Calculated properties

Q: What does PBEsol give for the (11-20) surface of WTiC2 (R-3m) (9.1 Å film)?
A: The mean nearest-neighbour distance is 2.090 angstrom, the film thickness measured between the outermost atomic centers is 7.731 angstrom and the min. internuclear distance is 2.015 angstrom.

Task: estimate the PBEsol result for the (11-20) surface of CdMgSSe (P3m1) (8.3 Å film).
Answer: VBM depth below vacuum 6.28 eV

As measured, CrI3 (phase not stated) has a band gap of 1.2 eV (bulk, approximate).
Q: What does LDA give for trigonal CrI3 (P3112)?
A: The calculated VBM–CBM gap is 0.85 eV.

Q: What does PBEsol give for a neutral aluminum-on-antimony antisite (AlSb) in trigonal InAlNSb (P3m1) (36 atoms per supercell, pure elements as reference)?
A: The defect formation energy is 0.79 eV.

Task: estimate the PBE result for a neutral gallium-site vacancy (VGa) (site 2 of 2) in monoclinic InGaAlN3 (Cm) (36-atom simulation cell).
Answer: maximum local spin moment 0.435 μB

Task: estimate the PBEsol result for a neutral oxygen-site vacancy (VO) (site 2 of 2) in rhombohedral CoBi2SnO6 (R3) (30-atom simulation cell).
Answer: average outward displacement of the defect's nearest neighbors -0.034 angstrom and greatest distance moved by any host atom 0.235 angstrom

Task: estimate the PBEsol result for trigonal Si7C (P3m1).
Answer: density of electronic states g(E) within roughly 0.4 eV on either side of the Fermi level 0.100 states/eV per atom

Task: estimate the PBE result for trigonal CuZnSSe (P3m1).
Answer: formation energy -0.44 eV per atom

Q: What does PBE give for a neutral nickel-site vacancy (VNi) in delta-Al3Ni2 (P-3m1) (30-atom simulation cell)?
A: The density of electronic states g(E) within roughly 0.4 eV on either side of the Fermi level is 0.322 states/eV per atom.

Task: estimate the r2SCAN result for CdZnO2 (P3m1).
Answer: calculated HOMO-LUMO gap 0.030 eV

Q: What does PBEsol give for neutral hydrogen at an interstitial site (H_i) in face-centered cubic Pd (27-atom simulation cell) (remark: doubtful)?
A: The density of electronic states g(E) within roughly 0.4 eV on either side of the Fermi level is 1.488 states/eV per atom.

Q: What does PET-OMat-S (machine-learned potential) give for cubic Ta4SiC3 (Pm-3m)?
A: The average volume per atom is 12.7 Å³/atom.

Task: estimate the PBE result for a neutral Te interstitial in GeSb2Te4 (R-3m) (28-atom cell, from the pure elements) (remark: doubtful: it includes the strain energy of another functional's geometry).
Answer: defect formation energy 2.64 eV

Task: estimate the PBEsol result for monoclinic ZnCdSe2O6 (P21/c).
Answer: average volume per atom 12.3 Å³/atom

Task: estimate the PBE result for a (0 0 1) slab of orthorhombic GeSi3O8 (Immm) (thickness t = 9.2 Å).
Answer: electron affinity χ 5.40 eV

In experiments on undoped ZnO (P63mc), the band gap is 3.2 eV (bulk).
Q: What does HSE06 give for N substituting for O in wurtzite ZnO (P63mc) (1 in 18)?
A: The calculated largest spacing between adjacent energy levels near the Fermi level is 1.790 eV, the calculated HOMO-LUMO gap is 0.000 eV, the total spin magnetic moment of the cell is 1 μB and the maximum local spin moment is 0.426 μB.